Computed values

[PBEsol] TaCoAl2 (P4/mmm, no. 123): volume = 13.7 Å³/atom
[r2SCAN+SOC] Ta7Nb (I4/mmm, no. 139), (1 0 0) slab, 11.6 Å thin film: density of states within about 0.2 eV of the Fermi level = 1.308 states/eV per atom
[SOGGA] FeRh2Sn (I4/mmm, no. 139), (1 0 0) slab, 8.2 Å thin film: density of states within about 0.2 eV of the Fermi level = 0.935 states/eV per atom, largest spin moment on one atom = 3.224 μB
[r2SCAN+D3(BJ)] Sc4Zn3Si (R-3m, no. 166), (10-10) slab, 4.0 Å thin film: work function = 3.49 eV
[rMS-RPBEl] WPd2 (Immm): density of states within about 0.2 eV of the Fermi level = 0.561 states/eV per atom, mean Fermi velocity = 5.001 10⁵ m/s
[r2SCAN] ScPt2Zn (I-4m2, no. 119), neutral Pt_Sc, calculated in a cell of 36 atoms: mean outward shift of the defect site's first shell of neighbours = -0.023 Å, largest shift of a host atom = 0.161 Å
[r2SCAN] TaIrSi (Pnma, no. 62), neutral Va_Ta, relative to the pure elements, supercell of 24 atoms: defect formation energy = 2.98 eV
[r2SCAN+D3(BJ)] OsOF3 (Cmcm, no. 63) (remark: doubtful): density of states within about 0.2 eV of the Fermi level = 0.139 states/eV per atom
[PBEsol] Sr5SnS6 (C2/m, no. 12) (remark: doubtful): mean electron mass = 0.42 m_e
[PBEsol] MoCS (Cmc2_1, no. 36), (0 1 0) slab, 5.0 Å thin film: surface energy = 0.01 J/m2
[BEEF-vdW] Sr2Au4Ge3As (C222, no. 21): density of states within about 0.4 eV of the Fermi level = 0.385 states/eV per atom
[PBEsol] RhPd7 (Fm-3m, no. 225), neutral Va_Pd (next to 12 Pd), calculated in a cell of 32 atoms: density of states within about 0.4 eV of the Fermi level = 1.671 states/eV per atom
[BEEF-vdW] W2Ga2Al7, (010)-oriented film, thickness ≈ 12 Å, indices referred to the ordered cell: density of states within about 0.2 eV of the Fermi level = 0.518 states/eV per atom
[r2SCAN] LiAg4Cu (Amm2): mean distance from Li to its 12 nearest neighbours = 2.838 Å
[PET-OMat-S (machine-learned potential)] Yb2GdIn3 (P-3m1, no. 164): highest zone-centre vibration of the computed cell = 135.8 cm⁻¹
[MS-B86bl] PdNiIn4 (Fmmm, no. 69), Zn_In, substituted fraction x = 1/16 (remark: doubtful: it includes the strain energy of another functional's geometry): substitution energy = 0.22 eV
[LDA+U] Gd2Te3 (Pnma, no. 62), (0 0 1) slab, 11.6 Å thin film (remark: doubtful: it includes the strain energy of another functional's geometry): surface energy = 0.88 J/m2
[r2SCAN] IrRh2Zn (I4/mmm), (100) surface, 7.6 Å film: density of states within about 0.2 eV of the Fermi level = 1.019 states/eV per atom
[SevenNet-0 (machine-learned potential)] Ta2CrMo2Fe (C2/m, no. 12): volume = 15.2 Å³/atom
[HSE06] MgCdZn4O6 (C2/m, no. 12): computed band gap = 2.54 eV
[optB86b-vdW] TaFeTe2 (P3m1, no. 156): net moment = 0.19 μB/atom
[r2SCAN] Sc5As4Se (I4/m, no. 87), (1 1 0) slab, 6.0 Å thin film: density of states within about 0.2 eV of the Fermi level = 0.391 states/eV per atom
[BEEF-vdW] Mn3Co (I4/mmm, no. 139), neutral Va_Co, calculated in a cell of 32 atoms (remark: doubtful): density of states within about 0.4 eV of the Fermi level = 1.124 states/eV per atom, spin polarisation near the Fermi level = 8.73 %, net spin moment of the cell = 7.627 μB, largest spin moment on one atom = 2.053 μB
[r2SCAN] ZrCo2Ni4 (I4/mmm), (101) surface, 11.0 Å film: density of states within about 0.2 eV of the Fermi level = 0.902 states/eV per atom, spin polarisation near the Fermi level = -54.47 %, largest spin moment on one atom = 1.949 μB
[r2SCAN] KPtF6 (R-3m), (11-20) surface, 3.8 Å film: work function = 8.43 eV
[HSE06] V6Mo5In (Immm): energy of formation = -0.09 eV/atom
[HISS] Ga2AsSb (Pmn2_1, no. 31): computed smallest direct gap = 0.950 eV; vs expt.: GaAs0.5Sb0.5 (alloy, F-43m): band gap 0.81 eV
[HSE06] Sr2CaMoN4 (Pmn2_1, no. 31), neutral Sr_i, relative to the pure elements, supercell of 32 atoms: defect formation energy = 2.37 eV
[r2SCAN] RuCu3S4 (I-42m, no. 121), neutral S_Ru, calculated in a cell of 32 atoms: mean outward shift of the defect site's first shell of neighbours = 0.121 Å, largest shift of a host atom = 0.252 Å
[SevenNet-0 (machine-learned potential)] La3RhAl3Sn2 (P-62m), (10-10) surface, 12.9 Å film: surface energy = 0.76 J/m2
[r2SCAN] Mg5Sc3 (Cmmm, no. 65), neutral Va_Mg (site 3 of 3), supercell of 32 atoms, under magnesium-rich conditions: defect formation energy = 1.62 eV
[HSE06] MgZrNb2O8 (C2, no. 5), neutral Mg_Nb (site 2 of 2), calculated in a cell of 24 atoms: computed widest gap near the Fermi level = 2.546 eV, computed gap between filled and empty levels = 0.040 eV, net spin moment of the cell = 3 μB, largest spin moment on one atom = 0.803 μB